r²SCAN-D4//ωB97X-D3(BJ) run on the gas-phase dissociative electron attachment e⁻ + GeCl3(OPh) → GeCl2(OPh)⁻ + Cl (remark: not checked against measurements) finished: reaction threshold energy from thermochemistry at 0 K = 0.08 eV
CCSD(T)//ωB97X-D3(BJ) run on gas-phase DI channel e⁻ + WOCl3 → 2e⁻ + WCl3⁺ + O (remark: not checked against measurements; some of this molecule's thresholds have a large triples correction; a ground state's spin is unsure) finished: reaction threshold energy from thermochemistry at 0 K = 15.31 eV